Computed values

gallium interstitial near the heterointerface of an amorphous HfO$_{2}$ film on amorphous InGaZn$_{4}$O$_{7}$, 0.1 Å from interface 2 in a-HfO$_{2}$, bonded to 5 O for q = +3 and to 5 O for q = +1 / HSE06 (remark: one site in one model; this method missed its lab check) / isotropic part of the 69Ga hyperfine tensor at the atom with the largest spin, charge state +2: 2947.4 MHz
V_Si near the interface of HfO$_{2}$/SiO$_{2}$ on Si(110), 0.6 Å into the Si from interface 4, the lower (110) face of Si against SiO2, at a site bonded to 1 O + 3 Si / HISS (remark: one site in one model; the defect moves or rebonds away from this site; includes a wider rearrangement of the stack; not converged with the cell's size; the same calculation in HSE06 missed its lab check) / thermodynamic transition level ε(+2/0) relative to the Si valence band maximum: 0.13 eV
interstitial O in amorphous InGaZnO4 of low density (5.53 g/cm³), at a site where it rests at charge 0 as a peroxide ion, with O bonded to Zn at 2.00 Å, In at 2.16 Å, and O bonded to Zn at 2.06 Å, Zn at 2.11 Å, In at 2.28 Å / HSE06 (remark: a learned potential made the glass; not checked against measurements, and a related check on crystals missed; one site in one model; includes a lasting rearrangement of the glass) / (0/-2) level relative to the valence band maximum: 1.65 eV
monoclinic zirconia, zirconium-site yttrium neighboring oxygen-site fluorine (YZr–FO), charge -1, spin 1/2, on the O site with 3 Zr at a mean 2.09 Å, about C1 symmetry, nucleus: Zr with 7 O at 2.05 to 2.29 Å, 5.71 Å from the atom with the most spin / DD-PBE0 on HSE06 geometries (remark: hardly checked against measurements for such a metal; the orbital term is left out, and may be large; the isotropic part lacks core polarization) / ⁹¹Zr anisotropic hyperfine coupling constant b (A∥ = a + 2b): 0.47 MHz
AlH$_{3}$(ads) → AlH$_{2}$(ads) + H(ads) on the Pt(111) surface / harmonic transition-state theory on rev-vdW-DF2 (remark: this method missed its lab check on barriers) / log10 of the rate constant of the forward reaction in s⁻¹ at 200 °C: 13.0 / log10 of the rate constant of the forward reaction in s⁻¹ at 300 °C: 13.1 / log10 of the rate constant of the forward reaction in s⁻¹ at 400 °C: 13.1 / log10 of the probability of reaction per surface impingement from the gas at 300 °C: 0.0
amorphous oxide with a metal composition of In:Ga:Zn = 3:1:1, In atom (with a share of the trapped electrons; neighbours O at 2.09, 2.14 and 2.15 Å; nearest metal In at 2.89 Å; 2.1 Å from the defect) at an O vacancy holding one H (charge -1; as H on metal; the missing O was bonded to 4 In; nearest metals In at 2.1 Å, In at 2.1 Å, In at 2.5 Å, In at 2.6 Å and In at 2.8 Å) / HSE06 ΔSCF on r2SCAN geometries (remark: not checked against measurements; a learned potential made the glass; it may ionize in a larger cell; metals trap two of the electrons, and in HSE06 such forms are almost never as stable as charge +1; without the cell's charged background, about 0.2 eV higher per unit of positive charge) / In 3d core-level shift (CLS) from the mean In binding energy in the pristine film: -0.92 eV
galena (lead sulfide), silicon interstitial (Si$_{i}$) / r2SCAN+rVV10 with HSE06 band edges + a hydrogenic model with r2SCAN's band mass (remark: a lower state may be missing; spin-orbit coupling matters here, and is left out; this method missed its lab check) / (+2/+1) level relative to the valence band maximum: 0.80 eV / (+2/+1) level's depth below the conduction band minimum: 0.00 eV / (+1/0) level relative to the valence band maximum: 0.80 eV / (+1/0) level's depth below the conduction band minimum: 0.00 eV
ordered Hf$_{0.5}$Zr$_{0.5}$O$_{2}$ in Pc, no. 7, hafnium-site rhodium (RhHf), total spin moment of 1 μB in the -2 charge state and 0 μB in the -3 charge state, with a metastable structure in the -2 charge state / HSE06 (remark: the host also self-traps holes; such values missed their lab check) / free-to-bound emission linewidth at 0 K (hole capture in charge state -3): 0.50 eV
amorphous oxide with a metal composition of In:Ga:Zn = 1:2:1, O atom (bonded to 2 Ga and 1 Zn; to 3 Ga without the defect; 2.60 Å from the defect) at an O vacancy with one H 2.4 Å away (charge -1; as H on metal; the missing O was bonded to 3 Ga; the metals nearest to the vacant site are Ga at 1.4 Å, Zn at 2.0 Å, Ga at 2.3 Å, Zn at 3.0 Å and Ga at 3.2 Å) / LAK on r2SCAN geometries (remark: such values missed their lab check; a learned potential made the glass; metals trap two of the electrons, and in HSE06 such forms are almost never as stable as charge +1) / ¹⁷O quadrupolar coupling constant C_Q: 4.18 MHz
Cl/Si(100)-(2×1) with Cl-Si-Si-Cl dimers, etch step Cl2(g) → Cl (held as an anion, near the surface but with no covalent bond to it) + Cl (on the site's own Si and its neighbour Ge), with the surface's Si-Ge parted (the first reaction of Cl2 near the Si-Ge back bond of (*Ge)2(*GeCl)SiCl; Ge in place of three of the site's Si neighbours), supercell cross-section 1.18 nm² / HSE06-D3(BJ)//r2SCAN+rVV10 (remark: its k-points omit Γ, so the gap may be too wide) / theoretical electronic gap of the starting thin slab model, counting surface states: 1.95 eV / highest occupied orbital energy of the initial slab on the absolute vacuum scale: -6.55 eV / slab LUMO energy vs. vacuum before the reaction step: -4.60 eV / theoretical energy gap E$_{g}$ of the thin slab with its surface states at the transition state: 1.78 eV / theoretical E$_{g}$ of the thin slab with adsorbed products, surface states included: 1.46 eV
In_Si near the a-SiO$_{2}$/a-InGaZnO$_{4}$ interface, d = 0.2 Å from interface 1 into a-SiO$_{2}$, local coordination 4 × O / r2SCAN (remark: one site in one model; the same calculation in HSE06 missed its lab check) / (0/-1) charge transition level above the VBM of amorphous InGaZnO$_{4}$: 0.36 eV
amorphous ternary oxide containing gallium and zinc in a mole ratio of 2 to 1, Ga atom (bonded to 4 O; 3.02 Å from the defect) at an O vacancy (charge +2; the missing O was bonded to 3 Ga; nearest metals Ga at 2.1 Å, Ga at 2.1 Å, Ga at 2.6 Å, Ga at 2.8 Å and Zn at 2.9 Å) / r2SCAN (remark: such values missed their lab check; a learned potential made the glass) / ⁷¹Ga quadrupole coupling C_Q (eQV_zz/h): 5.6 MHz / asymmetry parameter η of the electric field gradient tensor: 0.38